Simulation summary

Compound, System, Method, Remark, Result
α-cristobalite SiO2(101) with 4.9 single silanols per nm², "band of the symmetric Si-C stretch of CH3 bonded to Si (mixed with the symmetric Si-O stretch of O bonded to two Si; one mode per cell) at the reacting site before the step O-SiMe3* + SiH2(NEt2)2 → O-SiH2(NEt2)* + SiMe3(NEt2) (earlier: SiMe3(NMe2) binds at O-H and loses NMe2 as HNMe2), 1.6 nm² cell", DFT (PBEsol), -, mean length of the bonds involved in the stretch 1.864 angstrom
"β-Si3N4(0001) (NH2: 6.0 nm⁻², NH: 6.0 nm⁻²)", "band of the antisymmetric N-C stretch of CH3 bonded to N (one mode per cell) at the reacting site after the step N-Hf(NH2)(NMe2)2* + NH3 → N-Hf(NH2)2(NMe2)* + HNMe2 (earlier: Hf(NMe2)4 binds at N-H and loses NMe2 as HNMe2, then NH3 replaces the grafted group's NMe2 with NH2, releasing HNMe2), A_cell = 1.5 nm²", rev-vdW-DF2, the product may have lower forms, mean length of the bonds involved in the stretch 1.452 angstrom
hydrogen-terminated silicon (100)-(2×1) with one hydrogen atom at each end of every dimer, "band of the N-C stretch of CH2 bonded to C and N (mixed with the N-C stretch of CH3 bonded to N; the higher in wavenumber of 2 such; 3 modes per cell) at the reacting site after the step Si-H* + Hf(NEtMe)4 → Si-Hf(NEtMe)3* + HNEtMe, A_cell = 1.2 nm²", rev-vdW-DF2, the product may have lower forms, mean length of the bonds involved in the stretch 1.458 angstrom
"InGaZnO4 (amorphous, surface OH: 6.9 nm⁻²)", "band of the O-H stretch of OH bonded to Ga and In (one mode per cell) at the reacting site after the step O-SiH2(NHtBu)* + H2O → O-SiH2(OH)* + tBuNH2 (earlier: SiH2(NHtBu)2 binds at O-H and loses NHtBu as tBuNH2), A_cell = 1.2 nm²", DFT (PBEsol), "one small patch, and a learned potential made the glass; the product may have lower forms", mean length of the bonds involved in the stretch 0.977 angstrom
hydroxyl-covered (0001) face of alpha-Al2O3 with 15.3 bridged OH groups/nm², "band of the symmetric Mo-F stretch of F bonded to Mo (mixed with the Al-O stretch of OH bonded to two Al; bend of OH bonded to two Al; one mode per cell) at the reacting site before the step O-H* + O-MoF5* → (O)2MoF4* + HF (earlier: MoF6 binds at O-H and loses F as HF), A_cell = 1.4 nm²", r²SCAN+rVV10, -, mean length of the bonds involved in the stretch 1.858 angstrom; Cartesian interatomic force constant along the bond 22.3 eV/Å²